According to HSEsol, yttrium bismuth oxide (YBiO<sub>3</sub>) (space group R3c, #161) has a net magnetic moment of 0.0 μB per atom.
At the r2SCAN+rVV10 level, In<sub>4</sub>PH<sub>4</sub>I<sub>5</sub> (space group P2, #3) shows a net magnetic moment of 0.0 μB per atom.
At the r2SCAN+rVV10 level, AgZn2Ga (space group P-6m2) shows a net magnetic moment of 0.0 μB per atom.
According to r2SCAN+rVV10, Y<sub>4</sub>Ta<sub>20</sub>Bi<sub>4</sub>Sb<sub>7</sub>O<sub>4</sub> (space group C2/m, #12) has a net magnetic moment of 0.0 μB per atom.
At the GGA-PBEsol level, Li2Rh3Al5 (space group I4/m) shows a net magnetic moment of 0.0 μB per atom.
At the r²SCAN level, intermetallic WRu<sub>6</sub>Ir (space group P-6m2, #187) shows a net magnetic moment of 0.0 μB per atom.
According to r²SCAN, scandium niobium carbide (ScNb<sub>5</sub>C<sub>6</sub>) (space group P-3m1, #164) has a net magnetic moment of 0.0 μB per atom.
According to r2SCAN+rVV10, CdGa2GeSb4 (space group I-4) has a net magnetic moment of 0.0 μB per atom.